Computed values

an unsupported (010) nanosheet comprising 6 cationic layers of m-HfO₂ (P21/c) (surface excess of 2 O per 26 Å² on each side, as peroxo species) was studied in r²SCAN+rVV10 (remark: not checked against measurements), where its surface stress along the cell's 5.09 Å edge (positive if tensile) equals -0.53 N/m, its surface stress perpendicular to the cell's 5.09 Å edge (positive if tensile) equals 4.76 N/m and its magnitude of the shear surface stress along the cell's 5.09 Å edge equals 1.31 N/m.